First-principles data

crystal  space group  theory  remark  CBM effective mass [m0]
TiHfPb2O6  R3m  PBEsol+U  doubtful  0.35
Co4ScLiSe8  F-43m  PBEsol  -  0.47